| Compound | Symmetry | Functional | Density of states within about 0.2 eV of the Fermi energy [states/eV per atom] | Spin polarisation in the vicinity of the Fermi level [%] | Maximum atom-resolved spin moment [μB] |
|---|---|---|---|---|---|
| CoAu$_{2}$InBi | P3m1 | r²SCAN | 0.577 | -34.83 | 2.091 |